First-principles data

| Compound | Symmetry | System | Functional | Remark | Result |
|---|---|---|---|---|---|
| MoSeTe | - | 2D slab, +2.4% biaxial strain in its plane | DFT-LDA | - | calculated direct band gap 1.179 eV |
| Fe-Co-Ni compound FeCoNi2 | No. 25 | -2.4% biaxial strain in the (100) plane | MEAM (force field) | - | mean atomic volume 11.0 Å³/atom |
| strontium lead titanium oxide (SrPbTi2O6) | No. 107 | - | revPBE | doubtful: it includes the strain energy of another functional's geometry | formation energy from the elements -2.67 eV atom⁻¹ |
| GeSe | - | 2D slab, +3% biaxial strain in its plane | DFT (PBEsol) | - | ionization potential 5.03 eV |